Simulation summary

Compound	System	Functional	Remark	Shortest bond from adsorbate N to surface Zr [Å]	Largest change in Si-N bond length on adsorption [Å]	Largest change in C-N bond length on adsorption [Å]	Largest change in Si-C bond length on adsorption [Å]
SiMe2(NMe2)2 adsorbed on fluorinated monoclinic ZrO2(-111), with 18.0 F per nm²	adsorbed as the whole molecule, 0.75 per square nanometre	r2SCAN+rVV10	the surface is metastable, as it has a lower form; a bond of the surface opens	2.37	0.079	0.047	-0.022